compound  space group  functional  remark  electron effective mass [m₀]
AuCNS  C2/c  DFT (PBEsol)  -  0.46
Ba4N2BrI  C2/m  DFT (PBEsol)  doubtful: it relaxed to a cell whose proportions differ from the given one's by over 8%  0.54
In₄Al₂P₃As₃  R3  DFT (PBEsol)  -  0.07
SrBiSe₂F  P4/nmm  HISS  -  0.15